Simulation summary

Crystal; System; Method; Remark; Isotropic ¹¹B hyperfine coupling constant [MHz]; b(¹¹B) (A∥ = a + 2b) [MHz]
h-boron nitride; nitrogen-on-boron antisite neighboring hydrogen at an interstitial site (N_B–H_i), at the measured lattice, charge -2, spin 1/2, about C1 symmetry, nucleus: B with 4 N at 1.53 to 1.56 Å, 1.56 Å from the atom with the most spin; HSE06; in a test radical the isotropic part was over 25% off the all-electron value; -12.7; 1.99